First-principles data

Formula; Symmetry; Theory; Result
La₂Cl₃; C2/m, #12; r²SCAN+rVV10; "⟨V_Bader⟩(La) 29.8 Å3; ⟨V_Bader⟩(Cl) 31.0 Å3"
Mg4RuGa5; I4mm; r²SCAN; "⟨V_Bader⟩(Mg) 10.0 Å3; ⟨V_Bader⟩(Ru) 22.8 Å3; ⟨V_Bader⟩(Ga) 25.8 Å3"
Rh₃InSnS₂; R-3m, #166; r²SCAN; "⟨V_Bader⟩(Rh) 16.8 Å3; ⟨V_Bader⟩(In) 17.3 Å3; ⟨V_Bader⟩(Sn) 18.9 Å3; ⟨V_Bader⟩(S) 18.9 Å3"
HfPt8Cu2; C2/m; r²SCAN; "⟨V_Bader⟩(Hf) 11.0 Å3; ⟨V_Bader⟩(Pt) 16.7 Å3; ⟨V_Bader⟩(Cu) 10.5 Å3"
RbEu3F10; Fm-3m; r²SCAN; "⟨V_Bader⟩(Rb) 24.4 Å3; ⟨V_Bader⟩(Eu) 14.2 Å3; ⟨V_Bader⟩(F) 14.0 Å3"
K₂UO₄; I4/mmm, #139; r²SCAN; "⟨V_Bader⟩(K) 20.3 Å3; ⟨V_Bader⟩(U) 14.1 Å3; ⟨V_Bader⟩(O) 17.0 Å3"
Cu₅(NH₃)₄(CN)₆; P2₁/c, #14; r²SCAN+rVV10; "⟨V_Bader⟩(Cu) 13.7 Å3; ⟨V_Bader⟩(C) 11.8 Å3; ⟨V_Bader⟩(N) 16.2 Å3; ⟨V_Bader⟩(H) 3.5 Å3"
HfIrPt₂; P4/mmm, #123; r²SCAN; "⟨V_Bader⟩(Hf) 11.2 Å3; ⟨V_Bader⟩(Ir) 17.4 Å3; ⟨V_Bader⟩(Pt) 17.3 Å3"
BaPtBi; P-6m2; r²SCAN+rVV10; "⟨V_Bader⟩(Ba) 27.7 Å3; ⟨V_Bader⟩(Pt) 31.7 Å3; ⟨V_Bader⟩(Bi) 32.9 Å3"
MgAl2(AsO4)2(OH)2·8H2O; P-1; r²SCAN; "⟨V_Bader⟩(Mg) 4.7 Å3; ⟨V_Bader⟩(Al) 3.2 Å3; ⟨V_Bader⟩(H) 1.8 Å3; ⟨V_Bader⟩(As) 7.6 Å3; ⟨V_Bader⟩(O) 16.0 Å3"
Ca₂Ni₃RhP₄; P-4m2, #115; r²SCAN; "⟨V_Bader⟩(Ca) 12.1 Å3; ⟨V_Bader⟩(Ni) 12.3 Å3; ⟨V_Bader⟩(Rh) 17.3 Å3; ⟨V_Bader⟩(P) 17.2 Å3"
Ag₂HgF₆; P-1, #2; r²SCAN+rVV10; "⟨V_Bader⟩(Ag) 15.5 Å3; ⟨V_Bader⟩(Hg) 17.9 Å3; ⟨V_Bader⟩(F) 13.3 Å3"
RaSrAl₄O₈; Imm2, #44; r²SCAN; "⟨V_Bader⟩(Ra) 28.5 Å3; ⟨V_Bader⟩(Sr) 16.7 Å3; ⟨V_Bader⟩(Al) 3.5 Å3; ⟨V_Bader⟩(O) 17.2 Å3"
RbKSb₂S₄; C2, #5; r²SCAN+rVV10; "⟨V_Bader⟩(Rb) 27.4 Å3; ⟨V_Bader⟩(K) 22.4 Å3; ⟨V_Bader⟩(Sb) 28.4 Å3; ⟨V_Bader⟩(S) 33.8 Å3"
C₂₂H₃₂N₆O₆; P-1, #2; r²SCAN+rVV10; "⟨V_Bader⟩(C) 8.4 Å3; ⟨V_Bader⟩(H) 5.4 Å3; ⟨V_Bader⟩(O) 17.5 Å3; ⟨V_Bader⟩(N) 13.3 Å3"
Ba2MnAlS5; Cmc21; r²SCAN+rVV10; "⟨V_Bader⟩(Ba) 25.5 Å3; ⟨V_Bader⟩(Mn) 10.9 Å3; ⟨V_Bader⟩(Al) 5.4 Å3; ⟨V_Bader⟩(S) 30.2 Å3"
Ag8GeTe6; Pmn21; r²SCAN+rVV10; "⟨V_Bader⟩(Ag) 21.7 Å3; ⟨V_Bader⟩(Ge) 18.6 Å3; ⟨V_Bader⟩(Te) 32.8 Å3"
PrPdZn; P-62m, #189; r²SCAN; "⟨V_Bader⟩(Pr) 20.9 Å3; ⟨V_Bader⟩(Pd) 24.3 Å3; ⟨V_Bader⟩(Zn) 18.5 Å3"
Y2Sc6O; I4/mmm; r²SCAN; "⟨V_Bader⟩(Y) 27.1 Å3; ⟨V_Bader⟩(Sc) 24.6 Å3; ⟨V_Bader⟩(O) 12.7 Å3"
YMg₂Al; F-43m, #216; r²SCAN; "⟨V_Bader⟩(Y) 20.2 Å3; ⟨V_Bader⟩(Mg) 12.7 Å3; ⟨V_Bader⟩(Al) 43.5 Å3"
CaNiGeN; P4/nmm, #129; r²SCAN; "⟨V_Bader⟩(Ca) 12.4 Å3; ⟨V_Bader⟩(Ni) 13.6 Å3; ⟨V_Bader⟩(Ge) 15.9 Å3; ⟨V_Bader⟩(N) 17.0 Å3"
KF2; C2; r²SCAN; "⟨V_Bader⟩(K) 19.1 Å3; ⟨V_Bader⟩(F) 16.5 Å3"
AcWO₄Br; C2/m, #12; r²SCAN; "⟨V_Bader⟩(Ac) 22.5 Å3; ⟨V_Bader⟩(W) 11.8 Å3; ⟨V_Bader⟩(O) 18.2 Å3; ⟨V_Bader⟩(Br) 40.3 Å3"
ScTa(PO₄)₂(SO₄); Cc, #9; r²SCAN; "⟨V_Bader⟩(Sc) 8.2 Å3; ⟨V_Bader⟩(Ta) 9.1 Å3; ⟨V_Bader⟩(P) 2.8 Å3; ⟨V_Bader⟩(S) 3.4 Å3; ⟨V_Bader⟩(O) 16.6 Å3"